{"compound": "bare W(110) surface relative to amorphous SiO2 with 4.1 OH nm⁻²", "system": "initial uptake of bis(2,4-dimethylpentadienyl)ruthenium with no inhibitor, at 10 Pa precursor", "method": "transition-state theory on optB88-vdW//r2SCAN+rVV10 (no better than guessing on published processes)", "remark": "r2SCAN+rVV10 missed its lab check on sticking probabilities; first steps on ideal surfaces, not a film's selectivity; one patch of a glass that a learned potential made; the slab has a lower form; this approach missed its lab check on selectivity; uptake on SiO2 is rough; uptake on W(110) may be too high", "decadic logarithm of the uptake rate ratio r(W(110))/r(SiO2) at 250 °C": 4.6, "decadic logarithm of the uptake rate ratio r(W(110))/r(SiO2) at 350 °C": 4.3}